When MnCo3Ni4Al8 [I4/mmm] is calculated with MACE-MPA-0 (machine-learned potential), the transverse elastic wave velocity in the polycrystal is 3.781 km s⁻¹ and the Debye temperature from elastic wave velocities is 548.8 K.

We ran PBEsol on LaYIrGa [Amm2] and found that its transverse elastic wave velocity in the polycrystal is 1.596 km s⁻¹ and its Debye temperature from elastic wave velocities is 187.6 K.

When Mg12Zn2AlGa [P4/mmm] is calculated with PET-OMat-S (machine-learned potential), the transverse elastic wave velocity in the polycrystal is 2.575 km s⁻¹ and the Debye temperature from elastic wave velocities is 313.0 K.

We ran PBEsol on Zr3Fe2Ir [P4/mmm] and found that its transverse elastic wave velocity in the polycrystal is 2.245 km s⁻¹ and its Debye temperature from elastic wave velocities is 298.4 K.

When Ti8SnGeN4O2 [Imm2] is calculated with MACE-MPA-0 (machine-learned potential), the transverse elastic wave velocity in the polycrystal is 3.972 km s⁻¹ and the Debye temperature from elastic wave velocities is 581.5 K.

We ran PET-OMat-S (machine-learned potential) on LaY3Ru4Pb4Si4 [Cm] and found that its transverse elastic wave velocity in the polycrystal is 2.051 km s⁻¹ and its Debye temperature from elastic wave velocities is 245.5 K.

We ran PBEsol on CuSn2GaO4 [C2/m] and found that its transverse elastic wave velocity in the polycrystal is 2.572 km s⁻¹ and its Debye temperature from elastic wave velocities is 354.1 K.

When Sc2Ta5VRu8 [I4/mmm] is calculated with PET-OMat-S (machine-learned potential), the transverse elastic wave velocity in the polycrystal is 2.533 km s⁻¹ and the Debye temperature from elastic wave velocities is 337.7 K.

When Ti8C6SbAs [P2/m] is calculated with PET-MAD-S 1.6 (machine-learned potential), the transverse elastic wave velocity in the polycrystal is 4.504 km s⁻¹ and the Debye temperature from elastic wave velocities is 646.9 K.

We ran r2SCAN on CsRb2Au3SbAs [R3m] and found that its transverse elastic wave velocity in the polycrystal is 1.125 km s⁻¹ and its Debye temperature from elastic wave velocities is 116.7 K.

We ran PET-OMat-S (machine-learned potential) on Be4Sn4P6BiSb [P1] and found that its transverse elastic wave velocity in the polycrystal is 2.894 km s⁻¹ and its Debye temperature from elastic wave velocities is 339.3 K.

We ran PET-OMAD-S (machine-learned potential) on Ru2OsP12 [P1] and found that its transverse elastic wave velocity in the polycrystal is 4.138 km s⁻¹ and its Debye temperature from elastic wave velocities is 549.9 K.

When YTaIr2Sb2 [Pmn21] is calculated with PBEsol, the transverse elastic wave velocity in the polycrystal is 2.381 km s⁻¹ and the Debye temperature from elastic wave velocities is 286.8 K.

We ran MACE-MPA-0 (machine-learned potential) on Mo2Co3Rh3 [Pm] and found that its transverse elastic wave velocity in the polycrystal is 3.478 km s⁻¹ and its Debye temperature from elastic wave velocities is 489.5 K.

We ran PBEsol on HfNi8 [I4/mmm] and found that its transverse elastic wave velocity in the polycrystal is 2.888 km s⁻¹ and its Debye temperature from elastic wave velocities is 429.0 K.

We ran PET-OMat-S (machine-learned potential) on ZnCd3Hg2S6 [P1] and found that its transverse elastic wave velocity in the polycrystal is 1.849 km s⁻¹ and its Debye temperature from elastic wave velocities is 210.6 K.